Sb$_{2}$Ti(3 1 2) surface (space group #140) | r2SCAN+rVV10 | work function 4.58 eV
Li16Zn8Al16Se37S2 (space group P1), gap: HSE06 | the Bethe-Salpeter equation (on r2SCAN's bands) | binding energy of the lowest singlet exciton by the Bethe-Salpeter equation 0.433 eV | height of the first bright exciton above the lowest singlet 0.000 meV | separation of the lowest singlet from the first that isn't dark 0.000 meV | total oscillator strength of the first bright exciton 0.61 per nm³ | best-polarised oscillator strength of the first bright exciton 1.8 per nm³ | height of the lowest singlet exciton above the lowest triplet 680.1 meV